{"formula": "InAlP2", "sg": "P-4m2", "case": "Ni on In's site", "xc": "DD-RSH-CAM", "remark": "this charge state isn't settled", "nearest-neighbour Ni–P distance, charge state 0 [angstrom]": 2.40, "displacement of Ni from the lattice site in charge state 0 [angstrom]": 0.01, "nearest-neighbour Ni–P distance, charge state -1 [angstrom]": 2.42, "displacement of Ni from the lattice site in charge state -1 [angstrom]": 0.09}
{"formula": "amorphous In-Ga-Zn-O (In:Ga:Zn = 1:3:6)", "case": "In atom (bonded to 6 O at 2.12 to 2.24 Å), defect-free quenched configuration #5", "xc": "r2SCAN", "remark": "such values missed their lab check, which had only other elements; a learned potential made the glass", "¹¹⁵In quadrupolar coupling constant C_Q [MHz]": -97, "asymmetry ηQ of the quadrupole coupling tensor": 0.06}
{"formula": "O vacancy near the interface of a nitrided SiO2 film on Si(001)", "case": "4.0 Å deep in the a-SiO2 layer measured from interface 1, bonded to 2 Si", "xc": "HSE06", "remark": "one site in one model; one charge is only metastable; this method missed its lab check", "+2/0 CTL with respect to the VBM of Si [eV]": -0.74, "separation of the Si conduction-band bottom from the +2/0 charge-state transition level, E_CBM − ε [eV]": 1.87, "thermodynamic transition level ε(+2/0) relative to the valence band maximum of amorphous SiO2 [eV]": 3.05, "EC − Et (+2/0, a-SiO2) [eV]": 4.42, "+1/0 CTL with respect to the VBM of Si [eV]": -1.69, "separation of the Si conduction-band bottom from the +1/0 charge-state transition level, E_CBM − ε [eV]": 2.82}
{"formula": "SnO2(110) (rutile, initially clean) following 1:2 O-to-F exchange of 7.0 O/nm²", "case": "periodic surface cell, 1.29 nm² in area", "xc": "rev-vdW-DF2//r²SCAN+rVV10", "remark": "a rebuilt layer, which a real surface needn't reach; sensitive to the slab's thickness", "change in the vacuum level from the unmodified surface, with potentials aligned deep in the slab [eV]": 2.02}
{"formula": "rutile (TiO2)", "case": "Mn_Ti, charge 0, spin 3/2, about D2h symmetry, nucleus: Ti with 6 O at 1.93 to 1.99 Å, 2.93 Å from the atom with the most spin, mean of 2 alike", "xc": "DD-PBE0 on HSE06 geometries", "∫(ρ↑ − ρ↓) dV over the atom's Voronoi cell [electrons]": 0.006}
{"formula": "gaseous MnCp(PF3)", "case": "name: (cyclopentadienyl)(trifluorophosphine)manganese", "xc": "ωB97M-V//ωB97X-D3(BJ)", "remark": "not checked against measurements; spin-contaminated", "adiabatic electron affinity [eV]": 0.92}
{"formula": "amorphous In-Ga-Zn-O (In:Ga:Zn = 10:1:1)", "case": "In atom (bonded to 5 O; 2.57 Å from the defect) at interstitial H (charge +1; as a hydroxyl; nearest metals In at 2.5 Å, In at 2.6 Å, In at 2.6 Å, In at 2.8 Å and In at 3.1 Å)", "xc": "LAK on r²SCAN geometries", "remark": "such values missed their lab check, which had only other elements; a learned potential made the glass; includes a lasting rearrangement of the glass", "¹¹⁵In quadrupolar coupling constant C_Q [MHz]": 340}
{"formula": "V_O–H complex near the a-La2O3/a-SiO2 interface", "case": "within non-crystalline La2O3, 2.4 Å from interface no. 1", "xc": "r2SCAN", "remark": "one site in one model; a lower electronic state wasn't relaxed; includes a wider rearrangement of the stack; not checked against measurements", "energy to release H to an interstitial site 5.5 Å into amorphous La2O3, Fermi level at the CBM of amorphous La2O3 [eV]": -0.08}
{"formula": "the reaction CH2C* + O* → CHC* + OH* on Ir(100)", "xc": "optB88-vdW//rev-vdW-DF2", "remark": "not checked against measurements", "reaction energy with each species adsorbed separately [eV]": -0.34}
{"formula": "initially clean rutile GeO2(110) with 8.4 adsorbed HF molecules per nm²", "case": "removal of one surface atom as H2O(g), periodic surface cell, 1.07 nm² in area", "xc": "rev-vdW-DF2//r²SCAN+rVV10", "remark": "not checked against measurements; an upper bound; sensitive to the slab's thickness", "energy of removal at the most favourable site found, using surface ligands where any are needed [eV]": 0.89}
{"formula": "amorphous In-Ga-Zn-O (In:Ga:Zn = 1:4:1)", "case": "Ga atom (bonded to 4 O; 3.74 Å from the defect) at an O vacancy holding one H (charge +1; as H on metal; the missing O was bonded to 1 In, 1 Ga and 1 Zn; nearest metals Ga at 1.9 Å, In at 2.2 Å, Zn at 2.2 Å, Ga at 3.4 Å and Ga at 3.6 Å)", "xc": "r2SCAN", "remark": "not checked against measurements; a learned potential made the glass; without the cell's charged background, about 0.2 eV higher per unit of positive charge; with the core hole its sign may differ", "initial-state contribution to the Ga 1s binding energy shift from the average over Ga atoms in the defect-free film [eV]": -0.16, "Ga 1s binding energy shift in the initial-state approximation, relative to the same atom without the defect [eV]": -0.21}
{"formula": "zinc oxide ZnO", "case": "Ga_Zn–Cu_Zn pair, charge +1, spin 1/2, about C1 symmetry, nucleus: O with 1 Cu at 1.92 Å and 3 Zn at 1.96 to 2.00 Å, 1.92 Å from the atom with the most spin", "xc": "r²SCAN on HSE06 geometries", "remark": "in a test radical the isotropic part was over 25% off the all-electron value", "isotropic hyperfine parameter a for ¹⁷O [MHz]": -16.7, "¹⁷O dipolar hyperfine coupling T (A∥ = a_iso + 2T) [MHz]": -12.4}
{"formula": "A-type La2O3", "case": "Fe_La, M_tot = 5 μ_B at q = 0, M_tot = 4 μ_B at q = -1", "xc": "r2SCAN", "remark": "one vibration describes it poorly; such values missed their lab check", "SHR in charge state 0, from the geometry of charge state -1": 30, "effective vibrational energy ħΩ of the charge 0 state along the 0/-1 configuration coordinate [meV]": 51, "SHR in charge state -1, from the geometry of charge state 0": 41, "effective vibrational energy ħΩ of the charge -1 state along the 0/-1 configuration coordinate [meV]": 23}
{"formula": "the reaction HI* → H* + I* on Si-terminated CoSi2(111) precovered with 7.2 I per nm²", "case": "1.12 nm² cell", "xc": "harmonic transition-state theory on RPBE//rev-vdW-DF2", "remark": "the reactant is unbound in this method, so this means little", "log10 k_fwd (s⁻¹) at 200 °C": 10.8, "log10 k_fwd (s⁻¹) at 300 °C": 11.1, "log10 k_fwd (s⁻¹) at 400 °C": 11.4}
{"formula": "the gas-phase dissociative ionization e⁻ + Ru(CO)2(tBu-dad) → Ru(CO)(tBu-dad)⁺ (rearranged) + CO + 2 e⁻", "case": "tBu-dad: 1,4-di-tert-butyl-1,4-diazabutadiene", "xc": "r²SCAN-D4//ωB97X-D3(BJ)", "remark": "not checked against measurements; a ground state's spin is unsure", "0 K thermochemical limit for the reaction [eV]": 8.23}
{"formula": "monoclinic HfO2", "case": "Ta_Hf–N_O pair, ground-state structure at each charge state q", "xc": "HSE06", "remark": "the supercell may bias an open shell's anisotropy; its two charges lie on unlike sites or axes; not checked against measurements", "(0/-1) charge transition level above the VBM at -1.5% hydrostatic volume change [eV]": 5.091, "(0/-1) charge transition level above the VBM at +1.5% hydrostatic volume change [eV]": 4.985, "ε(0/-1) − E_VBM at -2% biaxial (001) strain [eV]": 5.241, "ε(0/-1) − E_VBM at +2% biaxial (001) strain [eV]": 4.868, "(0/-1) charge transition level above the VBM at -1% strain under uniaxial stress along [100] [eV]": 5.094, "(0/-1) charge transition level above the VBM at +1% strain under uniaxial stress along [100] [eV]": 4.964}
{"formula": "LiNbO3-type LiTaO3", "case": "Pt_Ta", "xc": "HSE06", "remark": "spin-orbit coupling matters here, and is left out; less sure for a partly filled d or f shell; a charge may not be stable; the host's gap is unsure", "(2+/1+) defect level above the top of the valence band [eV]": 1.16, "(2+/1+) defect level below the bottom of the conduction band [eV]": 4.27, "(1+/0) defect level above the top of the valence band [eV]": 1.34, "(1+/0) defect level below the bottom of the conduction band [eV]": 4.09, "(0/1-) defect level above the top of the valence band [eV]": 1.52, "(0/1-) defect level below the bottom of the conduction band [eV]": 3.91}
{"formula": "gas-phase ligand exchange Ru(acac)2(CO)2 + BH3 → RuH(acac)(CO)2 + BH2OC(CH3)(CHC(CH3)(O))", "case": "acac: acetylacetonate", "xc": "PW6B95-D3(BJ)//ωB97X-D3(BJ)", "remark": "not checked against measurements", "heat of reaction ΔH at 298 K [kJ mol⁻¹]": -125.4}
{"formula": "H2O + Sc(OH)2(OScCl2(H2O))(H2O) → ScCl2(OH)(H2O) + Sc(OH)3(H2O) in aqueous solution", "case": "undissociated solutes at 1 mol L⁻¹ in pure water, no explicit solvent molecules", "xc": "LC-ωPBE-D3(BJ)/SMD//B3LYP-D4", "remark": "checked against only a few measurements", "G(products) − G(reactants) at 25 °C [kJ mol⁻¹]": 38.9}
{"formula": "niobium nitride NbN", "sg": "P-6m2, no. 187", "case": "Sn_i", "xc": "RPBE on r²SCAN geometries", "remark": "not checked against measurements; it pushes an atom of N off its site", "heat of solution of Sn from bulk tin [eV]": 13.29}
{"formula": "tantalum carbide Ta2C", "sg": "P-3m1, no. 164", "case": "Na_Ta", "xc": "RPBE on r²SCAN geometries", "remark": "not checked against measurements", "Na impurity formation energy, referenced to bulk Na and bulk Ta [eV]": 4.62}
{"formula": "Si2CN4", "sg": "Aea2, no. 41", "case": "Cu_i", "xc": "DD-RSH-CAM", "remark": "a lower state may be missing; less sure for a partly filled d or f shell; this method missed its lab check", "(2+/1+) defect level above the top of the valence band [eV]": 2.02, "(2+/1+) defect level below the bottom of the conduction band [eV]": 5.44}
{"formula": "wurtzite AlN alloyed with Ca and Zr at 8.33% and 8.33% of the cation sites, respectively", "case": "film orientation (0001), biaxial strain +3%, one Al40Ca4Zr4N48 SQS, switching path: uniform, via layered hexagonal", "xc": "r²SCAN+rVV10", "remark": "this method missed its lab check; real films switch at far lower fields", "ideal coercive field from the steepest point of the switching energy profile, forward [MV/cm]": 19.1, "intrinsic coercive field from the maximum slope of the switching path, backward [MV/cm]": 18.8}
{"formula": "the reactant complex of the gas-phase addition MoO2Cl2 + SiH3N(CH3)2 → MoO(N(CH3)2)(SiH3O)Cl2", "case": "singlet", "xc": "PBE0-D3(BJ)//ωB97X-D3(BJ)", "remark": "not checked against measurements", "H_rel (298 K, separated reactants as zero) [kJ mol⁻¹]": -58.0}
{"formula": "a-HfO2 on a-Al2O3", "case": "O atom (bonded to 3 Al at 1.79 to 1.96 Å and 1 Hf at 2.39 Å; 1.9 Å into the amorphous Al2O3 from the interface) in a stack", "xc": "r²SCAN ΔSCF on HSE06 geometries", "remark": "atoms' shifts narrowly missed their lab check; one small model of the interface", "O 1s CLS vs. mean BE inside a-Al2O3 [eV]": 0.44}
{"formula": "the reaction SiH3N(CH3)2* → SiH2N(CH3)2* + H* on Co/Si-terminated CoSi(100) precovered with 0.6 iPr-dad per nm²", "case": "1.56 nm² cell, iPr-dad: 1,4-diisopropyl-1,4-diazabutadiene", "xc": "RPBE//rev-vdW-DF2", "remark": "the top lies below the separated reactants or products", "apparent activation energy relative to the gas-phase reactant [eV]": -0.65}
{"formula": "bare Ru(0001) surface", "case": "band of the symmetric Ru-N stretch of N bonded to two C and two Ru (mixed with the Ru-C stretch of CH2 bonded to N and Ru; one mode per cell) at the reacting site after the step NMe2* → MeN=CH2* + H* (earlier: NMe2 is adsorbed alone), computational cell 1.0 nm² in area", "xc": "rev-vdW-DF2", "remark": "such values missed their lab check in r2SCAN+rVV10; the product may have lower forms", "ω_harm [cm-1]": 433}
{"formula": "gas-phase oxidative-addition pathway from IrH(CO)3 + CH3CH2I to IrH(C2H5)I(CO)3", "xc": "ωB97X-D3(BJ)", "entropy of activation at 298 K and 1 bar (singlet pathway, from separated reactants) [J/(mol K)]": -175.0, "ΔZPE‡ (singlet, relative to separated reactants) [kJ mol⁻¹]": 1.5}
{"formula": "the reaction HCOOH* → CHOH* + O* on Rh(111) precovered with 1.9 acac per nm²", "case": "1.57 nm² cell, acac: acetylacetonate", "xc": "RPBE//rev-vdW-DF2", "remark": "the barrier may be too high, as the path starts above the reactants' lowest state; the clean surface's value is doubtful; the clean surface's cell may differ in width", "change in transition-state energy from the clean surface, with both energies relative to the gas [eV]": 0.30}
{"formula": "tungsten vacancy close to the a-HfO2/ML-WSe2 interface", "case": "z = 3.2 Å into the ML WSe2 from interface 1, site with 6 Se nearest neighbours", "xc": "HISS", "remark": "one site in one model; a metastable level in HSE06; the carrier is trapped on other atoms nearby; the defect moves or rebonds away from this site; the same calculation in HSE06 missed its lab check", "energy separation from the monolayer WSe2 VBM up to the (+1/0) transition level [eV]": 0.79, "energy separation from the monolayer WSe2 VBM up to the (0/-1) transition level [eV]": 0.55}
{"formula": "amorphous In-Ga-Zn-O (In:Ga:Zn = 2:3:1)", "case": "O atom (neighbours Ga at 1.84 Å (which has 4 O), In at 2.20 Å (6 O), In at 2.21 Å (5 O)), non-defective cell, melt-quench realization 6, spectrum broadened by 1 eV, photon energies calibrated using the experimental ZnO peak", "xc": "LAK with a full core hole on r²SCAN geometries", "remark": "such values missed their lab check; a learned potential made the glass", "leading-edge position of the O K-edge XAS at σ_abs = 0.25 Mb [eV]": 531.65, "center of gravity of the O K-edge absorption from 528 to 548 eV [eV]": 538.12, "O K-edge XAS peak position (1st of 5 peaks) [eV]": 533.3, "photon energy of O K-edge absorption peak 2 of 5 [eV]": 536.6, "O K-edge XAS peak energy E_peak (3rd of 5) [eV]": 539.9, "4th peak energy in O K-XANES (of 5 peaks) [eV]": 542.8}
{"formula": "amorphous In-Ga oxide (In:Ga = 2:1)", "case": "Ga atom (bonded to 5 O; 2.50 Å from the defect) at two interstitial H from a split H2 (charge 0; as one H on metal and a hydroxyl; the metals nearest to either H are In at 1.7 Å, Ga at 2.5 Å, In at 2.7 Å, In at 2.8 Å and In at 3.0 Å)", "xc": "LAK on r²SCAN geometries", "remark": "such values missed their lab check; a learned potential made the glass", "⁷¹Ga quadrupole coupling constant (C_Q) [MHz]": 18.7}